Crystal  Case  Theory  Remark  Result
4H-silicon carbide  titanium on the carbon site, site 2b, first coordination shell 4 × Si, average site–Si distance 1.88 Å  r2SCAN  -  shortest Ti–C bond length, q = +3 2.13 Å; off-center displacement of Ti (charge state +3) 1.62 Å; shortest Ti–C bond length, q = +2 2.13 Å; off-center displacement of Ti (charge state +2) 1.55 Å; shortest Ti–C bond length, q = +1 2.19 Å; off-center displacement of Ti (charge state +1) 1.48 Å
pristine Mo(110)  tetrakis(dimethylamido)molybdenum adsorbed on a full inhibitor layer of (dimethylamino)trimethylsilane (bound by SiMe3(NMe2) → SiC5H14N* + ½ H2; 2.0 per nm²), A = 1.54 nm² per cell  rev-vdW-DF2//r²SCAN+rVV10  not checked against measurements  adsorption energy of the intact molecule, negative when bound -0.54 eV
Cl atom loss from gaseous PCl2 to form PCl  -  ωB97M-V//ωB97X-D3(BJ)  not checked against measurements  BDE at 0 K 3.40 eV
SnMe4 adsorbed on hydroxylated α-Al2O3(0001), with 15.3 bridging OH per nm²  coverage 0.73 per nm², intact  r²SCAN+rVV10  not checked against measurements  adsorption energy (negative if bound) -0.52 eV
cassiterite (tin dioxide)  gallium on the tin site, charge state -1  r2SCAN  -  Ga displacement from the ideal lattice site 0.00 Å
amorphous In-Ga-O with In:Ga = 1:1  In atom (bonded to 4 O; to 5 O without the defect; 2.25 Å from the defect) at an O vacancy holding two H (charge +2; as one H on metal and a hydroxyl; the missing O was bonded to 2 In and 1 Ga; nearest metals Ga at 1.9 Å, In at 2.3 Å, In at 2.3 Å, Ga at 3.6 Å and In at 3.7 Å)  HSE06 on r²SCAN geometries  such values missed their lab check, which had only other elements; a learned potential made the glass  ¹¹⁵In quadrupole coupling C_Q (eQV_zz/h) -253 MHz
Cu_i in amorphous InGaZnO4  charge q = +2, E_F − E_VBM = E_g/2, mean of the per-cell minimum-energy sites  r2SCAN  not checked against measurements; a learned potential made the glass  insertion energy relative to bulk Cu -0.86 eV; dissolution energy with respect to a free Cu atom -4.76 eV
amorphous SiO2  one H2 molecule, at one cell's bottleneck, in a ring of 7 Si and 7 O atoms, centred 2.05 Å from the nearest atom of the undisturbed glass, closest contact H to O 2.40 Å, at the transition state  r²SCAN+rVV10  a learned potential made the glass  molecular Bader charge 0.00 e; guest molecule bond length 0.741 Å; displacement of the most displaced atom of the amorphous host 0.47 Å; glass strain energy 0.16 eV
monoclinic (P21/c) HfO2 with Ca on 3.12% of the cation sites and Nb on 6.25% of the cation sites  stress-free, one quasi-random Hf29Nb2CaO64 cell  r²SCAN+rVV10  -  ρ 9.742 g/cm^3; effective polar-mode frequency 341 1/cm
amorphous In-Zn-O with In:Zn = 1:5  Zn atom (bonded to 4 O; to 5 O without the defect; 3.94 Å from the defect) at an O vacancy (charge 0; the missing O was bonded to 1 In and 4 Zn; nearest metals Zn at 1.7 Å, Zn at 1.7 Å, In at 2.3 Å, Zn at 2.3 Å and Zn at 2.4 Å)  HSE06 on r²SCAN geometries  such values missed their lab check; a learned potential made the glass; it may ionize in a larger cell  ⁶⁷Zn NMR quadrupolar coupling parameter C_Q -12.6 MHz
gaseous IrO2Br  name: bromodioxoiridium  binary-encounter-Bethe (BEB) theory on Hartree-Fock orbitals with an ωB97M-V threshold  not checked against measurements; Hartree-Fock's electronic state may differ from DFT's  ⟨σ_ion v⟩ for Maxwellian electrons at kT_e = 2 eV 1.5e-16 m³/s; ⟨σ_ion v⟩ for Maxwellian electrons at kT_e = 3 eV 1.4e-15 m³/s; ⟨σ_ion v⟩ for Maxwellian electrons at kT_e = 5 eV 1.1e-14 m³/s; ⟨σ_ion v⟩ for Maxwellian electrons at kT_e = 10 eV 6.1e-14 m³/s
orthorhombic (oIII, Pca2_1) HfO2 with 3.12% of its oxygen sites left vacant without charge compensation  monodomain (001) epilayer, biaxial strain ε_∥ = +2%, Hf32O62 cell, longest lattice axis as 1, direction of P from the fluorite parent as 3  PBEsol  not checked against measurements  substrate-clamped piezoelectric constant d33,f in the out-of-plane direction -6.76 pm/V